Simulation summary

GGA-PBEsol gives monoclinic In3Ga3Sb2P4 in Cm, No. 8 (-0.8% biaxial strain parallel to (001)) a mean atomic volume of 25.0 A^3/atom.
HSE12s gives rhombohedral BaNiGa2 in R-3m, No. 166 an electronic DOS in a window of about ±0.2 eV centered on the Fermi energy of 0.630 states/eV per atom and an average band velocity magnitude at E_F of 5.119 10⁵ m/s.